First-principles data

## amorphous InGaZnO4 of low density (5.53 g/cm³), Ga atom (bonded to 5 O at 1.86 to 2.29 Å), defect-free, quenched sample 3
HSE06 on r2SCAN geometries results
remark: such values missed their lab check; a learned potential made the glass
⁷¹Ga quadrupolar coupling constant C_Q: -25.6 MHz